First-principles data

CsSnIO6 (P312) / r2SCAN / formation enthalpy -1.15 eV/atom
BaNiRh2 (R-3m) / r2SCAN / calculated bandgap 0.00 eV
Ba2Au4Ge3Sb (P-4m2) / r2SCAN / formation enthalpy -0.54 eV/atom
SrMgZnIn2 (I4mm) / r2SCAN / NN Mg–Zn separation 2.65 Å / NN Zn–In separation 2.82 Å / NN Sr–Zn separation 3.47 Å
Ca2Au2InAl3 (Cm) / r2SCAN / B0 72 GPa
Ba5TaN5 (Pbcm) / r2SCAN / density-of-states mass of conduction electrons 0.50 mₑ / NC (300 K) 8.9e+18 cm^-3 / energy separation to the next conduction band 0.24 eV / mh* 3.9 mₑ / valence band DOS mass 4.2 mₑ / effective DOS Nv (T = 300 K) 2.1e+20 cm^-3
CuAuSb2 (Amm2) / r2SCAN / Bader partial charge averaged over Cu sites 0.07 e / Bader partial charge averaged over Au sites -0.66 e / Bader partial charge averaged over Sb sites 0.29 e
titanium diantimonide (I4/mcm) / r2SCAN / optical absorption per unit volume of a small spherical particle in water between 400 and 700 nm 7.7 μm²/μm³ / optical absorption per unit volume of a small spherical particle in water between 700 and 1350 nm 2.7 μm²/μm³